Crystal  Symmetry  System  Theory  Remark  Result
monoclinic ScIn2AlO6  #8  -  MACE-MPA-0 (machine-learned potential)  -  V/N 13.1 Å³/atom
monoclinic MoV3Se8  #12  ε_biax = -2.4% in the (001) plane  PBEsol  -  maximum first-shell bond length around selenium 2.484 Å; strain component in the direction normal to (001) 0.978 %
rhombohedral BiSbSe2Te  #160  -  LDA  doubtful: it includes the strain energy of another functional's geometry  E_form -0.25 eV per atom
hexagonal ordered Si0.5Sn0.5  #186  -  GFN1-xTB (tight binding)  -  relative energy vs. the P-3m1 polymorph 145.6 meV atom⁻¹
tetragonal Fe4Co3Ni  #139  ε_biax = -2.4% in the (100) plane  rVV10  -  density of states N(E) averaged over approximately E_F ± 0.2 eV 1.047 states/eV per atom; spin polarization ratio near the Fermi energy -73.96 %; highest spin magnetic moment among all atomic sites 2.674 Bohr magnetons
SiCO4  Cmmm  -  PBE+D3(BJ)  -  CBM effective mass 0.55 mₑ
tetragonal ordered ZnSe0.8Te0.2  #119  ε_biax = +2% in the (100) plane  PBE  -  elastic strain energy 6.023 meV atom⁻¹; average in-plane stress (tensile positive) 2.008 GPa
trigonal AlBN2  #156  -  PBE  -  CBM effective mass 0.50 mₑ
tetragonal AgNiSn  #139  -  PBEsol  -  V/N 16.4 Å³/atom
PbSi2S  Cm  at 4.5 GPa  LDA  doubtful  density of states N(E) averaged over approximately E_F ± 0.4 eV 0.284 states/eV per atom
CaEu2Zn8  Immm  -  PBE+U  -  highest spin magnetic moment among all atomic sites 6.750 Bohr magnetons
cubic YHg  #221  ε_biax = +2% in the (001) plane  PET-OMat-S (machine-learned potential)  -  elastic strain energy 5.379 meV atom⁻¹; average in-plane stress (tensile positive) 1.658 GPa